A surface Hf atom (bonded to 6 O, and to F of the adsorbate; 1.2 Å below the adsorbate-free surface's top heavy atom) beside intact adsorbed SiF4 on hydroxylated monoclinic HfO<sub>2</sub> (001) facet with 7.6 μ-OH groups per nm² (surface concentration Γ = 0.95 nm⁻²) was studied in r2SCAN ΔSCF on r2SCAN+rVV10 geometries (remark: its lab check passed, but had no case like this; its calibration, in a metal, may not carry over; less sure for a transition metal in a compound), where its core-level Hf 4f7/2 binding energy (from the vacuum level of the adsorbate-free surface, calibrated to one measured line) equals 21.76 eV.